DFT results

monoclinic CuInW2O8 (C2/c), Gd_In center, in the growth that favours it most | r2SCAN with HSE06 band edges | defect formation energy at mid-gap: 0.49 eV
orthorhombic ordered PbZr0.2Ti0.8O3 (Cmm2), Al_Ti center, site 4e at 0 0.1 0.45, in the growth that favours it most | r2SCAN with HSE06 band edges | defect formation energy at mid-gap: 0.20 eV
cubic Li3AlN2 (Ia-3), O_N center, site 8a at 0 0 0, in the growth that favours it most | r2SCAN with HSE06 band edges (remark: further charges may be stable) | defect formation energy at mid-gap: 0.23 eV